Crystal, Space group, Method, Result
Sr2NbMoO6, Fm-3m, r2SCAN+U, Nb–O nearest-neighbor distance 1.97 Å; Mo–O nearest-neighbor distance 2.07 Å; Sr–O nearest-neighbor distance 2.86 Å
Li3AgAt4, I-42m, r2SCAN+rVV10, Li–At nearest-neighbor distance 2.83 Å; Ag–At nearest-neighbor distance 2.92 Å